DFT results

Task: estimate the r²SCAN+rVV10 with HSE06 band edges result for a Sb_Sn center in Al4SnSe7 in Pc, #7 (at the defect's most favorable μ limit) (remark: further charges may be stable).
Answer: formation energy with Fermi level at valence band top (charge +1) -0.81 eV, formation energy with Fermi level at valence band top (charge 0) 1.21 eV, formation energy with Fermi level at valence band top (charge -1) 3.01 eV, formation energy with Fermi level at valence band top (charge -2) 5.78 eV and formation energy with Fermi level at valence band top (charge -3) 8.45 eV